substrate-free (100) film of beta-Ga₂O₃ (C2/m) made up of 6 cationic layers, indexed on a 12.2 × 3.0 × 5.8 Å cell, 2×1 cell, bare, 2 Zn for Ga and 1 O vacancy per 35 Å² cell, dopants in the second cation layer
functional: PBEsol on r2SCAN+rVV10 geometries
remark: not checked against measurements
solution energy (taking up wurtzite ZnO and giving off β-Ga2O3): 0.754 eV per Zn
change in vacuum-level discontinuity on dopant incorporation (surface near the dopants minus remote surface): -0.08 eV

interfacial Cr in the Ru(0001)/Ti-TiN(111) coincidence interface (Ti-terminated TiN), one impurity atom per 1.01 nm², near-coincidence match of 16:13 surface cells, in-plane rotation 13.9°, misfit accommodated by straining TiN 0.3% and 0.3%
functional: RPBE
remark: the same calculation in r2SCAN missed its lab check; an idealized interface, with no sites tried inside the TiN; the conductor would break within itself first
solute-induced change in the work of separation per solute atom in the Rice-Wang model, solute on the Ru side after fracture (negative = embrittling): -0.37 eV

the first transition state in the aqueous cleavage of the In-N bond of In(NH2)2(NH3)-NHIn(NH2)2(NH3) (a cluster model of InN) by HF with H3O⁺, 3 further explicit waters, etchant at 1 mol/L, its parts already together, a path on which the metal first binds the new group; at this point: In-F forms
functional: ωB97M-V/SMD//B3LYP-D4
In-N Wiberg bond order (bond to the leaving group): 0.51
IAO partial charge of the central In: 1.53 e
leaving-nitrogen IAO charge: -1.00 e
WBI of the forming In–F bond: 0.08

gallium nitride (GaN), Mn_Ga–Zn_Ga complex, charge +1, spin 1, about Cs symmetry, nucleus: Ga with 4 N at 1.90 to 2.04 Å, 3.22 Å from the atom with the most spin, mean of 2 alike
functional: DD-PBE0 on HSE06 geometries
⁶⁹Ga quadrupolar coupling constant CQ: 28.0 MHz
integrated spin magnetization in the atom's Voronoi volume: 0.008 electrons